First-principles data

crystal  case  method  remark  quadrupole coupling C_Q of ⁷¹Ga [MHz]
amorphous In-Ga oxide (In:Ga = 1:5)  Ga atom (bonded to 4 O; 3.16 Å from the defect) at an O vacancy holding two H (charge +2; as one H on metal and a hydroxyl; the missing O was bonded to 1 In and 2 Ga; nearest metals Ga at 1.8 Å, Ga at 1.9 Å, In at 2.5 Å, Ga at 3.2 Å and Ga at 3.6 Å)  LAK on r²SCAN geometries  such values missed their lab check; a learned potential made the glass  -19.5